Simulation summary

Compound; Case; Functional; Remark; Result
amorphous-phase ZrO2; reaction Zr-O + HBr → Zr-Br + H-O of one molecule with one Zr-O bond, at one Zr–O–Zr linkage of 146°, 2.01 Å breaking bond selected for a low-energy final state, target Zr bonded to 7 O, leaving O to 2 Zr; r²SCAN+rVV10; "this method missed its lab check on reaction energies; a learned potential made the glass; other bonds change too; the search is unsure in glasses with a metal; the molecule falls apart with no barrier; the attacked bond doesn't fully break"; ΔE_r with respect to the isolated gas molecule and the empty glass host (exothermic if < 0) -0.49 eV
reaction SiH3CH3* → SiH2CH3* + H* on Si-terminated IrSi(011) (axes b < a < c) precovered with 8.9 CH3 per nm²; 1.57 nm² surface supercell; r²SCAN+rVV10//rev-vdW-DF2; "not checked against measurements; the layer rearranges into a lower form than its reference; the layer has a lower arrangement that the search missed"; reaction energy for separately adsorbed reactants and products -1.30 eV
the reaction SiHI3* → SiHI2* + I* on Ni-terminated δ-Ni2Si(100) (axes b < a < c) precovered with 15.3 Si per nm²; 1.05 nm² cell; RPBE//rev-vdW-DF2; not checked against measurements; reaction energy for separately adsorbed reactants and products -0.92 eV
reaction Al(C2H5)2(acac)* → Al(C2H5)2* + acac* on Al/Cu-terminated θ-CuAl2(101); acac: acetylacetonate; RPBE//rev-vdW-DF2; this method puts whole depositions too far uphill; reaction energy for separately adsorbed reactants and products -0.22 eV
Al(CH3)2ClI* dissociation to Al(CH3)2I* + Cl* on the (110) face of Al-terminated D0₂₃ (ZrAl3-type) ZrAl3; -; optB88-vdW//rev-vdW-DF2; this method puts whole depositions too far uphill; reaction energy for separately adsorbed reactants and products -0.17 eV
reaction TaH3Cp2* → TaH3(Cp)* + (Cp)* on N-terminated ε-TaN(10-11); -; optB88-vdW//rev-vdW-DF2; "this method puts whole depositions too far uphill; an adsorbate's ring lies on the surface, and has nearly left its metal"; reaction energy for separately adsorbed reactants and products -1.98 eV
the reaction CH2CCH* → CH2* + CHC* on Hf/N-terminated HfN(100); -; rev-vdW-DF2; not checked against measurements; reaction energy for separately adsorbed reactants and products 0.93 eV
splitting of surface-bound N2O into surface-bound N2 and O on the molybdenum (110) surface already carrying 2.3 ethylcyclopentadienyl ligands per square nanometer; 1.75 nm² surface supercell; optB88-vdW//rev-vdW-DF2; "not checked against measurements; an adsorbed state may be short-lived; it may split as it lands"; reaction energy for separately adsorbed reactants and products -2.62 eV
borophosphosilicate glass with three B and two P to 14 Si (modelled as Si28B6P4O75); reaction Si-O + H2S → Si-SH + H-O of one molecule with one Si-O bond, at one 1.62 Å bond picked as typical, with the attacked Si bonded to 4 O, and the leaving O to 2 Si at an angle of 143° to the bond; PBE0-D3(BJ) on r²SCAN+rVV10 geometries; "the same calculation in r2SCAN+rVV10 missed its lab check on reaction energies; the glass is a bond-switching model"; ΔE_r with respect to the isolated gas molecule and the empty glass host (exothermic if < 0) 1.58 eV
surface reaction N2O_ads → N2_ads + O_ads on Rh(111) with 9.9 × 10¹⁴ cm⁻² of preadsorbed CO; 1.01 nm² surface supercell; r²SCAN+rVV10//rev-vdW-DF2; "not checked against measurements; the slab's lower magnetic state isn't used"; reaction energy for separately adsorbed reactants and products -2.01 eV
amorphous SiOCN with 11% H (modelled as Si40O40N18C10H14); reaction Si-N + HBr → Si-Br + H-N of one molecule with one Si-N bond, lowest found in a search over such bonds; rev-vdW-DF2 on r²SCAN+rVV10 geometries; "the same calculation in r2SCAN+rVV10 missed its lab check on reaction energies; the glass is a bond-switching model"; ΔE_r with respect to the isolated gas molecule and the empty glass host (exothermic if < 0) -0.79 eV
the reaction CH3NC(CH2)NCH2* → CH3NC(CH2)N* + CH2* on Al/Cu-terminated η2-CuAl(001) (axes b < c < a); -; optB88-vdW//rev-vdW-DF2; not checked against measurements; reaction energy for separately adsorbed reactants and products -0.88 eV
silicon (100) surface in the 2×1 reconstruction with one fluorine atom at each end of every dimer; "etch step (*Si)2(*SiF)SiF + F2(g) → (*Si)(*SiF)SiF2 + *SiF (F2 breaking the Si-Si back bond; doped with P; P in place of a subsurface Si, two bonds from the site), 1.18 nm² supercell"; RPBE//r²SCAN+rVV10; "not checked against measurements; a state is metallic, and so sensitive to the k-mesh; for very heavy doping, and the dopant's effect is uncertain by about 0.1 eV"; product energy relative to the separated reactants -6.10 eV
CH3NCH2* → CH3NCH* + H* on Pt(111); -; r²SCAN+rVV10//rev-vdW-DF2; not checked against measurements; reaction energy for separately adsorbed reactants and products -0.33 eV
otherwise H-capped (2×2) InN(0001) bearing adatoms of nitrogen; reaction SiH3* + H* → SiH4(g) (recombinative desorption) at an adatom and the nearest rest atom (N-SiH3 and In-H), surface cell area 1.30 nm²; HSE06-D3(BJ)//r²SCAN+rVV10; "not checked against measurements; the reference surface relaxed to a lower form"; ΔE_rxn (adsorbed products, before desorption) 2.96 eV
the reaction H2* → 2 H* on Al/Rh-terminated RhAl(110) precovered with 13.8 H per nm²; 1.01 nm² cell; r²SCAN+rVV10//rev-vdW-DF2; not checked against measurements; reaction energy for separately adsorbed reactants and products -0.28 eV
Cl-covered Si0.5Ge0.5(100) surface (2×1, 1 Cl on each dimer atom); "etch step (*Si)SiCl3 → *SiCl + SiCl2(g) (SiCl2 leaving; once the site has reacted with 2 HCl), at the Si initially bonded to Cl at 2.04, 2.04 and 2.04 Å and to Si at 2.38 Å, breaking its 2.04 Å and 2.38 Å bonds, 1.22 nm² cell"; r²SCAN+rVV10; "not checked against measurements; includes the strain of a crowded layer; may include the relief of strain in an etched pit; one random arrangement of the alloy"; ΔE to the adsorbed products, before desorption 1.24 eV
amorphous porous organosilicate (SiCOH) with a 2:3 molar ratio of methyl groups to silicon (Si27C18O45H54 structural model); reaction Si-CH3 + H2S → Si-SH + CH4 of one molecule with one Si-CH3 bond, scissile bond of 1.84 Å chosen to give a low-energy transition structure, attacked Si center bearing 3 O and 1 C, departing C bearing 3 H and 1 Si, angled 111°, 111° and 112° from that bond; r²SCAN+rVV10; "this method missed its lab check on reaction energies; the glass is a bond-switching model"; reaction energy (relative to the gas-phase molecule and pristine glass, by-product in the gas phase, negative if exothermic) -0.66 eV
the reaction cyclo[CCCHCHCH]* → CHCHCCCH* on Co/Si-terminated CoSi2(110); -; RPBE//rev-vdW-DF2; "not checked against measurements; the surface itself rearranges"; reaction energy for separately adsorbed reactants and products 0.62 eV
amorphous-phase InGaZnO4; reaction In-O + HF → In-F + H-O of one molecule with one In-O bond, at one 2.12 Å bond chosen for a low-lying TS, where the attacked In has 6 O neighbors and the leaving O has 1 Zn and 2 In, at 116° and 138° to the bond; r²SCAN on r²SCAN+rVV10 geometries; "the same calculation in r2SCAN+rVV10 missed its lab check on reaction energies; a learned potential made the glass; other bonds change too; the search is unsure in glasses with a metal; the molecule falls apart with no barrier; the attacked bond doesn't fully break"; ΔE_r with respect to the isolated gas molecule and the empty glass host (exothermic if < 0) -0.86 eV
ligand dissociation step Ni(cyclo[CCHCHCHCH])(ad) → cyclo[CCHCHCHCH](ad) + Ni(ad) on the Al-terminated (100) facet of NiAl; -; RPBE//rev-vdW-DF2; this method puts whole depositions too far uphill; reaction energy for separately adsorbed reactants and products -0.04 eV
Si2H6* + Br* → SiH3SiH2* + HBr* over Si/Ti-terminated C54-TiSi2(131), axes labelled so that a < b < c; -; RPBE//rev-vdW-DF2; "not checked against measurements; an adsorbate has partly split"; reaction energy for separately adsorbed reactants and products 1.08 eV
surface reaction HCOOH_ads → HCOO_ads + H_ads on Ru(0001) with 5.9 × 10¹⁴ cm⁻² of preadsorbed CH3; 1.02 nm² surface supercell; optB88-vdW//rev-vdW-DF2; not checked against measurements; reaction energy for separately adsorbed reactants and products -1.37 eV
reaction of adsorbed Zn(C2H5)2 with adsorbed WOCl4 to form adsorbed Zn(C2H5)2Cl and WOCl3 on W(110); -; optB88-vdW//rev-vdW-DF2; "this method puts whole depositions too far uphill; a bond is so stretched that an adsorbate may be little more than its pieces"; reaction energy for separately adsorbed reactants and products 0.34 eV